First-principles data

Within ωB97X, InAl2N3 (P-3m1) is found to have a calculated VBM–CBM gap of 8.67 eV.

Ta3Ru (Fm-3m) was studied in HSEsol, where its calculated VBM–CBM gap equals 0.00 eV.

Within PBEsol+SOC, Ca2Pd3Sb (R-3m) is found to have a calculated VBM–CBM gap of 0.00 eV.

K3NaMo2O8 (P-3m1) was studied in r²SCAN, where its calculated VBM–CBM gap equals 4.97 eV.

Ti2PdSi2 (P4/mbm) was studied in GGA-PBEsol, where its calculated VBM–CBM gap equals 0.00 eV.

In experiments on unstrained GaN (P63mc), the band gap is 3.5 eV (bulk). alpha-gallium mononitride (-1.2% [11-20] uniaxial strain) was studied in DD-r2SCANH, where its calculated VBM–CBM gap equals 3.52 eV.

Within GGA-PBEsol, SrCa2F6 (P-31m) (+1.6% (0001) biaxial strain) is found to have a calculated VBM–CBM gap of 6.59 eV.

Within HISS, ZrNb2Se4Te2 (P3m1) is found to have a calculated VBM–CBM gap of 0.00 eV.

Within HSE, CuAgB2S4 (I-4) is found to have a calculated VBM–CBM gap of 2.90 eV.

Within r2SCAN+D3(BJ), Ir4SO3Cl4 (P3m1) is found to have a calculated VBM–CBM gap of 1.14 eV.

Within DD-r2SCANH, CaInAlTe4 (P4/nbm) is found to have a calculated VBM–CBM gap of 1.43 eV.

Within HSE, Pb4SnSe5 (R-3m) is found to have a calculated VBM–CBM gap of 0.53 eV.